{"formula": "NbBr2Cl2", "sg": "Immm", "xc": "HSE06+D3", "computed least direct gap [eV]": 2.04, "density [g/cm³]": 4.15, "energy above competing phases [meV/atom]": -11}